Calculated properties

The reaction BuCCH → C6H9* + H* (by C-H scission; BuCCH = 1-hexyne) on amorphous HfO2 with 6.7 OH per 100 Å² of surface (cell footprint 1.19 nm²) was studied in r2SCAN+rVV10 (remark: one patch of a glass that a learned potential made), where its H–O separation at the saddle point for the bond that forms equals 1.21 Å, its C–Hf separation at the saddle point for the bond that forms equals 2.47 Å, its C–H separation at the saddle point for the bond that breaks equals 1.38 Å and its lower bound on the imaginary frequency along the reaction coordinate at the transition state equals 820 cm^-1.
Within r2SCAN+rVV10, the reaction C4H10O3P* + H2O → BuPO3H2 + OH* at a full inhibitor layer of butylphosphonic acid (bound by BuPO3H2 + OH* → PC4H10O3* + H2O; 4.5 per nm²) on hydroxylated m-ZrO2(-111) slab carrying 4.5 bridging OH per nm² (cell footprint 1.33 nm²) (remark: the reference surface relaxed to a lower form) is found to have a H–O separation at the saddle point for the bond that forms of 1.13 Å, an O–Zr separation at the saddle point for the bond that forms of 2.31 Å, an O–H separation at the saddle point for the bond that breaks of 1.30 Å, an O-Zr interatomic distance at the TS geometry (shorter of two bonds broken in the reaction) of 2.18 Å, an oxygen–zirconium distance in the transition state for the longer of the two such bonds broken in the reaction of 4.55 Å and a lower bound on the imaginary frequency along the reaction coordinate at the transition state of 174 cm^-1.